According to SevenNet-l3i5 (machine-learned potential), rhombohedral Cr4S3Se3 [R3, rhombohedral] (-0.8% strain applied along the [0001] axis) has a mean atomic volume of 19 Å3/atom.
At the PBE level, trigonal K2Sn2AsSb [P3m1, trigonal] (+1% strain applied along the [1-100] axis) shows a mean atomic volume of 35 Å3/atom.